Ti-site Nb in trigonal TiMoSi (P31m, no. 157) (1/9 substitution) was studied in r²SCAN, where its density of electronic states g(E) within roughly 0.4 eV on either side of the Fermi level equals 0.771 states/eV per atom. Within optB86b-vdW, Al-site Au in Ta4AlC3 MAX phase (x_Au = 25%) is found to have a density of electronic states g(E) within roughly 0.4 eV on either side of the Fermi level of 0.320 states/eV per atom. Within HSE06, Pd-site Ag (next to 2 Pd, 6 Ru and 4 Ta) in orthorhombic Ta2Ru3Pd3 (Pmmm, no. 47) (1/12 substitution) is found to have a density of electronic states g(E) within roughly 0.4 eV on either side of the Fermi level of 0.470 states/eV per atom. A neutral Si-on-Sc antisite defect in tetragonal Sc2AlSi2 (P4/mbm, no. 127) (periodic cell with 30 atoms) was studied in PBEsol, where its density of electronic states g(E) within roughly 0.4 eV on either side of the Fermi level equals 0.401 states/eV per atom. Within r²SCAN, a neutral Ni self-interstitial in orthorhombic RuNiAl12 (Amm2, no. 38) (periodic cell with 28 atoms) is found to have a density of electronic states g(E) within roughly 0.4 eV on either side of the Fermi level of 0.365 states/eV per atom. orthorhombic Ti3Ru4Al (Pmmm, no. 47) was studied in r2SCAN+SOC, where its density of electronic states g(E) within roughly 0.4 eV on either side of the Fermi level equals 0.387 states/eV per atom. Within optB86b-vdW, a neutral N interstitial in HfTi5Nb2N8 (I4/mmm) (32-atom cell) is found to have a density of electronic states g(E) within roughly 0.4 eV on either side of the Fermi level of 0.410 states/eV per atom. Within HSE06, Hf-site Sc (6-fold site) in orthorhombic Hf5IrGa2 (Fmmm, no. 69) (1/20 substitution) is found to have a density of electronic states g(E) within roughly 0.4 eV on either side of the Fermi level of 0.774 states/eV per atom. Within r²SCAN, Pd-site Pt (site 1 of 5) in tetragonal MgPd14Sb (P4/mmm, no. 123) (1/28 substitution) is found to have a density of electronic states g(E) within roughly 0.4 eV on either side of the Fermi level of 1.107 states/eV per atom. Co-site Al in monoclinic Zr2CoNi (P21/m, no. 11) (x_Al = 25%) was studied in LAK, where its density of electronic states g(E) within roughly 0.4 eV on either side of the Fermi level equals 0.699 states/eV per atom. A neutral O vacancy (site 7 of 8) in triclinic CaV4O8 (P1, no. 1) (periodic cell with 26 atoms) was studied in PBEsol (remark: doubtful: it relaxed to a cell whose proportions differ from the given one's by over 8%), where its density of electronic states g(E) within roughly 0.4 eV on either side of the Fermi level equals 0.386 states/eV per atom, its spin polarization near E_F equals 24.84 %, its net spin magnetization integrated over the cell equals 5.858 μB and its largest local spin magnetic moment μ_spin equals 1.204 μB. A neutral Ru-on-Si antisite defect (next to 3 Ru and 6 Ta) in monoclinic TaRuSi (P21/m, no. 11) (periodic cell with 36 atoms) was studied in optPBE-vdW, where its density of electronic states g(E) within roughly 0.4 eV on either side of the Fermi level equals 0.648 states/eV per atom. Within PBEsol, a neutral Si-on-Sn antisite defect in orthorhombic SnSi5CGe5 (Pmm2, no. 25) (periodic cell with 48 atoms) is found to have a density of electronic states g(E) within roughly 0.4 eV on either side of the Fermi level of 0.136 states/eV per atom. A neutral Mg-on-Ga antisite defect (9-fold site) in tetragonal Mg2Ga5 (I4/mmm, no. 139) (periodic cell with 28 atoms) was studied in PBEsol, where its density of electronic states g(E) within roughly 0.4 eV on either side of the Fermi level equals 0.277 states/eV per atom. Within PBEsol, Se-site Cl (6-fold site) in trigonal Nb6SnSe8 (P-3, no. 147) (1/16 substitution) (remark: doubtful: the average over energy may be far from the value at the Fermi level itself, and can even change the other way) is found to have a density of electronic states g(E) within roughly 0.4 eV on either side of the Fermi level of 0.367 states/eV per atom. PtTe5 (P2/m) was studied in PBEsol, where its density of electronic states g(E) within roughly 0.4 eV on either side of the Fermi level equals 0.365 states/eV per atom. Within r2SCAN+SOC, triclinic Pd8Al7Ir (P1, no. 1) (pair in the far arrangement) (remark: doubtful: the average over energy may be far from the value at the Fermi level itself, and can even change the other way) is found to have a density of electronic states g(E) within roughly 0.4 eV on either side of the Fermi level of 0.377 states/eV per atom. Ga substituting for Au in Pd2Au (I4/mmm) (1 in 9) was studied in HSE06, where its density of electronic states g(E) within roughly 0.4 eV on either side of the Fermi level equals 0.687 states/eV per atom. orthorhombic Sr2IrPt3Al4 (C222, no. 21) was studied in HSE06, where its density of electronic states g(E) within roughly 0.4 eV on either side of the Fermi level equals 0.352 states/eV per atom. orthorhombic LaIrAuAl5 (Imm2, no. 44) was studied in r²SCAN, where its density of electronic states g(E) within roughly 0.4 eV on either side of the Fermi level equals 0.304 states/eV per atom. Within HSEsol, Ge-site Bi (4-fold site) in orthorhombic Y2Pd4GaGe3 (C222, no. 21) (1/9 substitution) is found to have a density of electronic states g(E) within roughly 0.4 eV on either side of the Fermi level of 0.390 states/eV per atom. Within GFN1-xTB (tight binding), a neutral H interstitial defect in orthorhombic W2TiMoS8 (Pmm2, no. 25) (periodic cell with 24 atoms) (remark: doubtful: it relaxed to a cell whose proportions differ from the given one's by over 8%) is found to have a density of electronic states g(E) within roughly 0.4 eV on either side of the Fermi level of 0.288 states/eV per atom. Within rVV10, a neutral S vacancy (site 6 of 8) in monoclinic ordered ZrW0.5Mo0.5S4 (Pm, no. 6) (periodic cell with 24 atoms) is found to have a density of electronic states g(E) within roughly 0.4 eV on either side of the Fermi level of 0.526 states/eV per atom. Within HSE06, a neutral Pt vacancy (next to 9 Pt and 3 W) in WPt5 (R32) (24-atom cell) is found to have a density of electronic states g(E) within roughly 0.4 eV on either side of the Fermi level of 0.613 states/eV per atom. V6W5Mo (C2/m) was studied in PBEsol, where its density of electronic states g(E) within roughly 0.4 eV on either side of the Fermi level equals 0.868 states/eV per atom. Within HSE06, Mn-site Ti in tetragonal BaSrMn2O5 (P4/mmm, no. 123) (1/8 substitution) (remark: not the ground state) is found to have a density of electronic states g(E) within roughly 0.4 eV on either side of the Fermi level of 0.043 states/eV per atom, a spin polarization near E_F of 100 %, a net spin magnetization integrated over the cell of 29 μB and a largest local spin magnetic moment μ_spin of 3.772 μB. tetragonal Nb8N (P42/mnm, no. 136) was studied in GAM, where its density of electronic states g(E) within roughly 0.4 eV on either side of the Fermi level equals 0.917 states/eV per atom. Within PBEsol, a neutral P vacancy in tetragonal YbNi4P2 (P42/mnm, no. 136) (periodic cell with 28 atoms) is found to have a density of electronic states g(E) within roughly 0.4 eV on either side of the Fermi level of 1.840 states/eV per atom. Within PBEsol, a neutral S-on-Pt antisite defect in monoclinic PtSTe (P21/m, no. 11) (periodic cell with 24 atoms) is found to have a density of electronic states g(E) within roughly 0.4 eV on either side of the Fermi level of 0.306 states/eV per atom. Al-site Hg in monoclinic Au5Ag5Al2 (C2/m, no. 12) (1/6 substitution) was studied in PBEsol, where its density of electronic states g(E) within roughly 0.4 eV on either side of the Fermi level equals 0.274 states/eV per atom. trigonal PdPtSb2 (P-3m1, no. 164) was studied in r2SCAN+SOC, where its density of electronic states g(E) within roughly 0.4 eV on either side of the Fermi level equals 0.482 states/eV per atom. monoclinic barium iridium trioxide (C2/c, no. 15) was studied in vdW-DF2, where its density of electronic states g(E) within roughly 0.4 eV on either side of the Fermi level equals 0.611 states/eV per atom.